Computed values

Q: What does r2SCAN meta-GGA give for PtAl<sub>2</sub> [Fm-3m, no. 225] (C1 (fluorite) structure, equal triaxial tension) (remark: not checked against measurements; in r2SCAN an instability sets in before the peak)?
A: The σ<sub>ideal</sub> in hydrostatic tension (true stress, first peak) is 22.3 GPa, the mean linear strain ε<sub>eng</sub> at σ<sub>peak</sub> is 14 % and the ratio of theoretical strength to triaxial modulus 3B is 0.052.

Q: What does HSE06 on r2SCAN geometries give for CdTe [F-43m, no. 216] (equitriaxial tensile stress state) (remark: not checked against measurements; in r2SCAN an instability sets in before the peak)?
A: The σ<sub>ideal</sub> in hydrostatic tension (est. at r2SCAN ε<sub>peak</sub>) is 6.24 GPa.

Q: What does DFT (PBEsol) give for WC [P-6m2] (WC-type structure, in hydrostatic tension) (remark: not checked against measurements; in r2SCAN an instability sets in before the peak)?
A: The σ<sub>ideal</sub> in hydrostatic tension (true stress, first peak) is 67.2 GPa and the mean linear strain ε<sub>eng</sub> at σ<sub>peak</sub> is 16 %.

Q: What does r2SCAN meta-GGA give for Al<sub>3</sub>Sc [Pm-3m, no. 221] (L12, hydrostatic tensile loading) (remark: not checked against measurements; in r2SCAN an instability sets in before the peak)?
A: The σ<sub>ideal</sub> in hydrostatic tension (true stress, first peak) is 15.5 GPa, the mean linear strain ε<sub>eng</sub> at σ<sub>peak</sub> is 14 % and the ratio of theoretical strength to triaxial modulus 3B is 0.055.